With DFT-r2SCAN, we obtain for an O vacancy close to the interface between SiO2 and the underlying Si3N4 (distance to interface 2 = 0.2 Å, in a-SiO2, Si coordination number 2) (remark: one site in one model; one charge is only metastable; the defect moves or rebonds away from this site; the same calculation in HSE06 missed its lab check) a +2/+1 trap level above the valence band edge of amorphous Si3N4 of -0.21 eV, a +2/0 trap level above the valence band edge of amorphous Si3N4 of -0.41 eV and a +1/0 trap level above the valence band edge of amorphous Si3N4 of -0.60 eV.